Calculations on a substitutional In impurity at the Nb site (InNb) in ferroelectric LiNbO3 with r2SCAN meta-GGA (remark: this charge state isn't settled) yield a closest indium–oxygen distance, charge state +1 of 2.05 Å and an indium displacement from the lattice site in the +1 charge state of 0.19 Å.